formula, case, functional, remark, "ΔEB(O 1s, initial state) with respect to the pristine-film O average [eV]", initial-state O 1s core-level binding energy shift relative to the same atom in the defect-free structure [eV]
reduced-density amorphous InGaZnO4 (ρ = 4.75 g cm⁻³), "O atom (bonded to 1 In and 2 Ga; 3.75 Å from the defect) at interstitial H (charge +1; as a hydroxyl; nearest metals Ga at 2.5 Å, In at 2.8 Å, In at 2.9 Å, In at 3.0 Å and In at 3.0 Å)", r2SCAN, "not checked against measurements; a learned potential made the glass; includes a lasting rearrangement of the glass; without the cell's charged background, about 0.2 eV higher per unit of positive charge; with the core hole its sign may differ", 0.18, 0.01